| Formula | Symmetry | Functional | Static index of refraction (electronic only) | ε∞ | n(589 nm) | Long-wavelength Δn | Birefringence at a wavelength of 589 nm | Abbe coefficient |
|---|---|---|---|---|---|---|---|---|
| C5H5ClN2 | P21/c | r2SCAN+rVV10 shifted to the HSE06 gap | 1.81 | 3.26 | 1.86 | 0.129 | 0.137 | 19 |